Calculated properties

When BaTeSe [Cc] is calculated with r²SCAN+rVV10, the bulk modulus is 31 GPa.